Simulation summary

Crystal & Space group & System & Functional & Remark & Result \\
\hline
cubic zirconium carbide ZrC & No. 225 & vacancy-mediated Ag diffusion, C-site substitutional–vacancy pair, vacancy also on the C site & RPBE on r2SCAN geometries & the same calculation in r2SCAN missed its lab check & activation energy of diffusion at a fixed vacancy concentration 3.00 eV \\
baddeleyite-type HfO2 & - & Sc-Ta pair (Sc_Hf–Ta_Hf), charge -1, spin 1/2, about C1 symmetry, nucleus: Sc with 7 O at 2.06 to 2.34 Å, part of the defect, 3.25 Å from the atom with the most spin & PBEsol on HSE06 geometries & transition-metal guests' couplings missed their lab check & a_iso(⁴⁵Sc) 2.34 MHz; ⁴⁵Sc dipolar hyperfine coupling constant T (A∥ = a_iso + 2T) 0.38 MHz \\
substrate-free film of 4 cation layers cut parallel to (110) from crystalline GeO2 of the α-PbO2 structure type (Pbcn) & - & planes indexed using lattice constants 4.3, 5.3, 4.8 Å, after adsorption of 3 H2O on each face of the 33 Å² cell & r2SCAN+rVV10 & not checked against measurements & interlayer relaxation between cation layers 1 and 2 relative to the bulk (numbered from the surface, averaged over both faces) 0.1 %; interlayer relaxation between cation layers 2 and 3 relative to the bulk (numbered from the surface, averaged over both faces) -0.1 % \\
α-Al2O3 & No. 167 & Ir-on-Al substitution (Ir_Al), charge -2, spin 1, about C3 symmetry, nucleus: Al with 6 O at 1.81 to 2.08 Å, 2.76 Å from the atom with the most spin, mean of 3 alike & r2SCAN on HSE06 geometries & this charge is never the stable one; the isotropic part lacks core polarization & isotropic ²⁷Al HFCC -2.70 MHz; ²⁷Al dipolar hyperfine coupling b (A∥ = a_iso + 2b) 0.81 MHz \\